{"compound": "monoclinic C3Ge7Si2", "space_group": "Cm, no. 8", "method": "DFT (r2SCAN)", "lattice constant a [Å]": 11.93, "cell length b [Å]": 3.583, "cell length c [Å]": 10.24, "crystallographic density D_x [g cm⁻³]": 5.041, "average nearest-neighbour interatomic distance [Å]": 2.099, "β angle of the conventional unit cell [°]": 115.2}